Computed values

LAK on r2SCAN geometries gives an O atom (bonded to 1 Ga and 2 Zn at 1.79 to 1.94 Å) in amorphous multicomponent oxide with In, Ga and Zn cations in a mole ratio of 1:3:6 (non-defective cell, melt-quench realization 1) (remark: such values missed their lab check; a learned potential made the glass) a quadrupole coupling C_Q of ¹⁷O of 4.39 MHz. LAK on r2SCAN geometries gives an O atom (bonded to 2 In and 1 Zn at 1.93 to 2.19 Å) in amorphous multicomponent oxide with In, Ga and Zn cations in a mole ratio of 5:1:6 (non-defective cell, melt-quench realization 3) (remark: such values missed their lab check; a learned potential made the glass) a quadrupole coupling C_Q of ¹⁷O of 3.91 MHz.